Computed values

formula	symmetry	method	result
hexagonal Sc3Ru2PtGa3	P-62m, hexagonal	r²SCAN	mean interband ε2 from 800 to 2500 nm 49
rhombohedral Sc4PtCu2Al	R-3m, rhombohedral	r²SCAN	permittivity at 633 nm (ε1) -2.1; permittivity at 633 nm (ε2) 13
hexagonal Ir2Sn3	P63/mmc, hexagonal	r²SCAN	permittivity at 633 nm (ε1) 1.5; permittivity at 633 nm (ε2) 15
Hf5Zr5Sb6	Amm2	r²SCAN	states at Fermi level with spin-orbit coupling 0.69 per eV per atom
cubic NbCr4Ga	F-43m, cubic	r²SCAN	energy of formation 0.17 eV/atom
SrPdZn2	R3m	r²SCAN	electrons per atom (filled shells, Pd 4d) 9.7; band centre from the Fermi level (filled shells, Pd 4d) -3.19 eV; electrons per atom (filled shells, Zn 3d) 10; band centre from the Fermi level (filled shells, Zn 3d) -7.48 eV
rhombohedral MgRh4Zn3	R-3m, rhombohedral	r²SCAN	permittivity at 633 nm (ε1) -2.4; permittivity at 633 nm (ε2) 9.8
LuAg2ScO4	P-3m1	r²SCAN	energy of formation -2.47 eV/atom
Sc2IrPtAl4	Amm2	r²SCAN	reflectance (450 nm) 45 %; reflectance (550 nm) 53 %; reflectance (633 nm) 55 %; reflectance (650 nm) 56 %
monoclinic FeGaSbO6	C2/c, monoclinic	r2SCAN+U	bulk modulus 184 GPa
La3Pt2Zn4	C2/m	r²SCAN	absorption of a small sphere in water (400 to 700 nm) 28 μm²/μm³; absorption of a small sphere in water (700 to 1350 nm) 3.9 μm²/μm³
rhombohedral SrCuAu4Ga2	R-3m, rhombohedral	r²SCAN	resistivity times mean free path along worst axis 41.9 ×10⁻¹⁶ Ω m²
SrMgZn2In2	P-3m1	r²SCAN	field gradient's asymmetry (Zn) 0.00; quadrupole coupling size (Zn) 14.2 MHz; highest NQR line (Zn) 4.27 MHz; field gradient Vzz (In) 13.2 ×10²¹ V/m²; field gradient's asymmetry (In) 0.00; quadrupole coupling size (In) 246 MHz
monoclinic CrGeSe3	P21/m, monoclinic	HSE	theoretical band gap 0.17 eV
RbDyCdBr6	P-31c	r2SCAN+rVV10	electron density of states mass 1.0 m_e; effective density of conduction states at 300 K 2.5e+19 per cm³; distance to the next conduction band 0.00 eV; hole mass 6.7 m_e; hole density of states mass 9.1 m_e; effective density of valence states at 300 K 6.9e+20 per cm³
triclinic C12H12N2O6	P-1, triclinic	r2SCAN+SOC	valence spin splitting 0.00 meV; valence spin splitting coefficient α 0.00 eV Å; conduction spin splitting 0.00 meV; conduction spin splitting coefficient α 0.00 eV Å
Mn6VO12	R-3	r2SCAN+U	nearest neighbours (V–O) 1.87 Å; nearest neighbours (Mn–O) 1.89 Å
monoclinic KTlPbS2	C2/m, monoclinic	HSE	theoretical band gap 1.63 eV
monoclinic Sc6C2O3N	C2/m, monoclinic	r²SCAN	elastic constant (C11) 381 GPa; elastic constant (C12) 92.2 GPa; elastic constant (C13) 86.5 GPa; elastic constant (C22) 381 GPa; elastic constant (C23) 87.1 GPa; elastic constant (C33) 360 GPa
hexagonal Ca6NiSb2	P-62m, hexagonal	r2SCAN+rVV10	net moment 0.00 μB/atom
hexagonal Y3CoAl3Sn2	P-62m, hexagonal	r²SCAN	volume 21.4 Å³/atom
Sc2Ni6P5	I4/mmm	r²SCAN	field gradient Vzz (Sc) -0.81 ×10²¹ V/m²; field gradient's asymmetry (Sc) 0.00; quadrupole coupling size (Sc) 4.31 MHz; highest NQR line (Sc) 0.924 MHz
BaMg3Cu	Pm-3m	r²SCAN	interband ε2 (3 eV) 10; interband ε2 (5 eV) 2.6
monoclinic C7H7LiO4	P21/c, monoclinic	r2SCAN+rVV10	shear modulus 4.5 GPa; Young's modulus 12.4 GPa; Poisson ratio 0.37; density 1.50 g/cm³; hydrostatic bulk modulus 15.0 GPa; universal anisotropy index 5.8